Simulation summary

monoclinic HfO2 in P21/c, interstitial N, net spin 1 μB at charge +2 and 0 μB at charge +1
functional: DD-r2SCAN
remark: such values missed their lab check
Eem^vert (e⁻ capture, initial q = +2): 1.96 eV
vertical optical transition energy for electron ionization at q = +1: 6.00 eV

monoclinic zirconia in P21/c, Te replacing O, on the O site with 4 Zr neighbours at a mean 2.21 Å, net spin 0 μB at charge +4 and 1 μB at charge +3
functional: r2SCAN
remark: it has rearranged away from the named sites; one charge is never the lowest (negative U); the host also self-traps holes; such energies were too low in their lab check
vertical emission energy for radiative capture of a hole by the defect in charge state +3: 0.81 eV
vertical photoionization energy for hole emission from charge state +4: 3.46 eV

wurtzite gallium nitride, Ge replacing N, net spin 0 μB at charge +5 and 1 μB at charge +4, in a metastable form at charge +5
functional: DD-r2SCAN
remark: it has rearranged away from the named sites; the same atoms are lower as another defect; one charge is never the lowest (negative U); an unsure charge correction; such values missed their lab check
Eem^vert (e⁻ capture, initial q = +5): 2.88 eV
vertical photoionization energy for hole emission from charge state +5: 0.81 eV

α-quartz silica, Os replacing Si, net spin 1 μB at charge +1 and 0 μB at charge 0
functional: HISS
remark: the spin is unsure; such values missed their lab check
Eem^vert (e⁻ capture, initial q = +1): 4.14 eV
vertical optical transition energy for electron ionization at q = 0: 6.53 eV
vertical emission energy for radiative capture of a hole by the defect in charge state 0: 2.44 eV
vertical photoionization energy for hole emission from charge state +1: 4.84 eV

InGaZnO4 in P2/m, vacancy of In next to a vacancy of O, with its cations ordered, on the In site with 6 O neighbours at a mean 2.19 Å and the O site with 3 In + 1 Zn neighbours at a mean 2.12 Å, net spin 1 μB at charge +2 and 2 μB at charge +1, in a metastable form at charge +2
functional: DD-r2SCAN
remark: may be a broken-symmetry spin state; one charge is never the lowest (negative U); such values missed their lab check
Eem^vert (e⁻ capture, initial q = +2): 2.26 eV
vertical photoionization energy for hole emission from charge state +2: 1.82 eV

β-silicon nitride, interstitial C atom, net spin 1 μB at charge -1 and 0 μB at charge -2, in a metastable form at charge -2
functional: HSE06
remark: such energies were too low in their lab check
Eem^vert (e⁻ capture, initial q = -1): 1.02 eV
vertical optical transition energy for electron ionization at q = -2: 3.69 eV
vertical emission energy for radiative capture of a hole by the defect in charge state -2: 2.08 eV
vertical photoionization energy for hole emission from charge state -1: 4.74 eV

diamond-cubic germanium, interstitial Zn atom, net spin 0 μB at charge +2 and 1 μB at charge +1
functional: HISS
remark: such values missed their lab check
Eem^vert (e⁻ capture, initial q = +2): 0.80 eV
vertical optical transition energy for electron ionization at q = +1: 0.83 eV
vertical emission energy for radiative capture of a hole by the defect in charge state +1: 0.23 eV
vertical photoionization energy for hole emission from charge state +2: 0.26 eV

diamond cubic silicon, substitutional Ta atom, net spin 0 μB at charge +1 and 1 μB at charge 0
functional: DD-r2SCAN
remark: such values missed their lab check
Eem^vert (e⁻ capture, initial q = +1): 0.33 eV
vertical optical transition energy for electron ionization at q = 0: 0.95 eV
vertical emission energy for radiative capture of a hole by the defect in charge state 0: 0.20 eV
vertical photoionization energy for hole emission from charge state +1: 0.82 eV

alpha-Al2O3 in R-3c, Fe on Al's site, net spin 2 μB at charge +1 and 3 μB at charge 0, in a metastable form at charge 0
functional: r2SCAN
remark: a lower electronic state was found; such energies were too low in their lab check
Eem^vert (e⁻ capture, initial q = +1): 3.92 eV
vertical optical transition energy for electron ionization at q = 0: 6.33 eV
vertical emission energy for radiative capture of a hole by the defect in charge state 0: 0.82 eV
vertical photoionization energy for hole emission from charge state +1: 3.23 eV

beta-gallium oxide, Hg replacing Ga, on the Ga site with 6 O neighbours at a mean 2.00 Å, net spin 1 μB at charge 0 and 0 μB at charge -1
functional: r2SCAN
remark: the host also self-traps holes; such energies were too low in their lab check
vertical emission energy for radiative capture of a hole by the defect in charge state -1: 0.27 eV
vertical photoionization energy for hole emission from charge state 0: 1.91 eV

4H-SiC in P63mc, Au on Si's site, on the hexagonal site of Si, net spin 3 μB at charge 0 and 2 μB at charge -1
functional: HISS
remark: such values missed their lab check
Eem^vert (e⁻ capture, initial q = 0): 1.56 eV
vertical optical transition energy for electron ionization at q = -1: 2.13 eV
vertical emission energy for radiative capture of a hole by the defect in charge state -1: 1.55 eV
vertical photoionization energy for hole emission from charge state 0: 2.12 eV